DFT results

We ran Boltzmann transport at a constant relaxation time (r2SCAN's bands fitted to HSE06's, with spin-orbit coupling) on hexagonal InGa$_{3}$Te$_{4}$ [P6$_{3}$mc] (temperature: 600, bands: hse06, doping: 19) and found that its Seebeck coefficient at 600 K and an electron concentration of 10¹⁹ cm⁻³ in the constant relaxation time approximation is -325 uV/K, its conductivity mass of electrons (n = 10¹⁹ cm⁻³, T = 600 K) is 0.32 m0, its n-type complexity factor N$_{v}$*K* at 600 K and n = 10¹⁹ cm⁻³ is 2.7, its doping-optimized n-type power factor at 600 K for a 10 fs scattering time is 17.4 μW/(cm K²), its maximum n-type power factor along the best axis at 600 K (τ = 10 fs) is 22.9 μW/(cm K²) and its n-type power factor anisotropy at 600 K (best-axis peak over worst-axis value at the same doping) is 3.6.

When CdAlSbSe [R3m] (temperature: 600, bands: hse06, doping: 19) is calculated with Boltzmann transport at a constant relaxation time (r2SCAN's bands fitted to HSE06's, with spin-orbit coupling), the Seebeck coefficient at 600 K and an electron concentration of 10¹⁹ cm⁻³ in the constant relaxation time approximation is -153 uV/K, the conductivity mass of electrons (n = 10¹⁹ cm⁻³, T = 600 K) is 0.17 m0, the n-type complexity factor N$_{v}$*K* at 600 K and n = 10¹⁹ cm⁻³ is 0.8, the doping-optimized n-type power factor at 600 K for a 10 fs scattering time is 4.0 μW/(cm K²), the maximum n-type power factor along the best axis at 600 K (τ = 10 fs) is 5.1 μW/(cm K²) and the n-type power factor anisotropy at 600 K (best-axis peak over worst-axis value at the same doping) is 1.4.

We ran Boltzmann transport at a constant relaxation time (r2SCAN's bands fitted to HSE06's, with spin-orbit coupling) on CaZn2P2 [P-3m1] (temperature: 600, bands: hse06, doping: 19) and found that its Seebeck coefficient at 600 K and an electron concentration of 10¹⁹ cm⁻³ in the constant relaxation time approximation is -413 uV/K, its conductivity mass of electrons (n = 10¹⁹ cm⁻³, T = 600 K) is 0.34 m0, its n-type complexity factor N$_{v}$*K* at 600 K and n = 10¹⁹ cm⁻³ is 6.9, its doping-optimized n-type power factor at 600 K for a 10 fs scattering time is 48.5 μW/(cm K²), its maximum n-type power factor along the best axis at 600 K (τ = 10 fs) is 69.5 μW/(cm K²) and its n-type power factor anisotropy at 600 K (best-axis peak over worst-axis value at the same doping) is 10.4.

We ran Boltzmann transport at a constant relaxation time (r2SCAN's bands fitted to HSE06's, with spin-orbit coupling) on GeSi7 [P-43m] (temperature: 600, bands: hse06, doping: 19) and found that its Seebeck coefficient at 600 K and an electron concentration of 10¹⁹ cm⁻³ in the constant relaxation time approximation is -337 uV/K, its conductivity mass of electrons (n = 10¹⁹ cm⁻³, T = 600 K) is 0.49 m0, its n-type complexity factor N$_{v}$*K* at 600 K and n = 10¹⁹ cm⁻³ is 1.6, its doping-optimized n-type power factor at 600 K for a 10 fs scattering time is 28.5 μW/(cm K²), its maximum n-type power factor along the best axis at 600 K (τ = 10 fs) is 28.5 μW/(cm K²) and its n-type power factor anisotropy at 600 K (best-axis peak over worst-axis value at the same doping) is 1.0.

We ran Boltzmann transport at a constant relaxation time (r2SCAN's bands fitted to HSE06's, with spin-orbit coupling) on Cu2MgIn2S5 [Cm] (temperature: 600, bands: hse06, doping: 19) and found that its Seebeck coefficient at 600 K and an electron concentration of 10¹⁹ cm⁻³ in the constant relaxation time approximation is -187 uV/K, its conductivity mass of electrons (n = 10¹⁹ cm⁻³, T = 600 K) is 0.23 m0, its n-type complexity factor N$_{v}$*K* at 600 K and n = 10¹⁹ cm⁻³ is 0.8, its doping-optimized n-type power factor at 600 K for a 10 fs scattering time is 4.6 μW/(cm K²), its maximum n-type power factor along the best axis at 600 K (τ = 10 fs) is 5.0 μW/(cm K²) and its n-type power factor anisotropy at 600 K (best-axis peak over worst-axis value at the same doping) is 1.2.

We ran Boltzmann transport at a constant relaxation time (r2SCAN's bands fitted to HSE06's, with spin-orbit coupling) on tetragonal LaCuOTe [P4/nmm] (temperature: 600, bands: hse06, doping: 19) and found that its Seebeck coefficient at 600 K and an electron concentration of 10¹⁹ cm⁻³ in the constant relaxation time approximation is -396 uV/K, its conductivity mass of electrons (n = 10¹⁹ cm⁻³, T = 600 K) is 0.57 m0, its n-type complexity factor N$_{v}$*K* at 600 K and n = 10¹⁹ cm⁻³ is 2.6, its doping-optimized n-type power factor at 600 K for a 10 fs scattering time is 54.8 μW/(cm K²), its maximum n-type power factor along the best axis at 600 K (τ = 10 fs) is 89.3 μW/(cm K²) and its n-type power factor anisotropy at 600 K (best-axis peak over worst-axis value at the same doping) is 2.2.